| compound | symmetry | system | theory | remark | result |
|---|---|---|---|---|---|
| Sr$_4$HgPb$_2$ | R$\bar{3}$m | $\mathrm{In_{Pb}}$, 1 in 8 | r2SCAN+rVV10 | doubtful | net spin moment of the cell 0.376 μB; largest spin moment on one atom 0.101 μB |
| InSbSe3 | - | Pb substituting for In in a sheet, 25% Pb | r2SCAN+rVV10 | doubtful: the moment doesn't fit the electron count, so bands are partly filled on this k-mesh | net spin moment of the cell 0.778 μB; largest spin moment on one atom 0.094 μB |
| Hf$_5$AgSn$_3$ | P6$_3$/mcm | $\mathrm{v_{Sn}}^{0}$, 36-atom cell, from the pure elements | r2SCAN-L | doubtful: it includes the strain energy of another functional's geometry | defect formation energy 1.73 eV |
| RbCaBrI2 | P21/m | (010) surface, 4.6 Å film | HISS | doubtful: it includes the strain energy of another functional's geometry | surface energy 0.12 J/m² |
| Y$_2$LuAu$_5$ | Amm2 | - | HSE | - | density of states within about 0.4 eV of the Fermi level 0.455 states/eV per atom |
| (11$\bar{2}$0) CoAg$_3$Al$_3$ surface | R3m | 7.1 Å film | GGA-PBEsol | - | largest spin moment on one atom 1.445 μB |
| Ag$_9$BS$_6$ | P1 | $\mathrm{v_{S}}^{0}$ (site 6 of 6), 32-atom cell | GGA-PBEsol | - | calculated widest gap near the Fermi level 0.636 eV; calculated gap between filled and empty levels 0.636 eV |
| NbAs | I41md | Li substituting for As, 1 in 18 | r²SCAN | - | lattice constant a 3.461 Å; lattice constant c 11.76 Å; mean distance from the doped site to its 6 nearest neighbours 2.707 Å; change in volume per atom 0.083 % |
| (001) CoCrP$_2$ surface | P2$_1$/m | 17.3 Å film | HSE03 | - | density of states within about 0.2 eV of the Fermi level 0.518 states/eV per atom |
| ScAlN$_2$ | P4mm | - | r²SCAN | - | lattice constant a 3.068 Å; lattice constant c 12.73 Å |
| Sc$_2$GaAlN$_4$ | Pm | - | DD-r2SCANH | - | calculated widest gap near the Fermi level 4.265 eV; calculated gap between filled and empty levels 4.265 eV |
| Rb$_2$GeAs$_2$ | Ibam | $\mathrm{S_{As}}$, 1 in 12 | GGA-PBEsol | doubtful: it relaxed to a cell whose proportions differ from the given one's by over 8% | calculated widest gap near the Fermi level 0.661 eV; calculated gap between filled and empty levels 0.031 eV |